PET-OMat-S (machine-learned potential) run on Al₃In₂P₄Sb (space group R3m, #160), -1% biaxial strain parallel to (112̄0) finished: V/N = 24.4 Å3/atom